We ran r2SCAN on tetragonal GaPt2Ti3 in P4/mmm and found that its ħω_p is 3.55 eV, its root-mean-square Fermi velocity is 3.69 ×10⁵ m/s, its λ × ρ_0 is 15.1 ×10⁻¹⁶ Ω m², its lowest Drude plasma frequency is 2.54 eV, its largest intraband plasma frequency is 3.96 eV and its best-axis ρλ is 12.4 ×10⁻¹⁶ Ω m².